Calculated properties

Formula & Case & Method & Shortest S-Cu distance [Å] & Bader charge of the S solute [e] & Expansion normal to the boundary, relative to the clean one [Å] \\
\hline
S at the Σ19 (331)[1-10] symmetric tilt grain boundary in fcc Cu & interstitial solute, 0.9×10¹⁴ atoms/cm² & r²SCAN & 2.20 & -0.82 & 0.14 \\